Calculated properties

r2SCAN, for the best-conducting or the mean polarisation run on Mg12La (I4/mmm) finished: energy of the lowest-lying plasmon mode for the most conducting or the mean polarization = 10.86 eV
r2SCAN, for the best-conducting or the mean polarisation run on SnAuTe (Pca2_1) (remark: above a zero of ε1 at 0.98 eV that is too damped to count) finished: energy of the lowest-lying plasmon mode for the most conducting or the mean polarization = 14.72 eV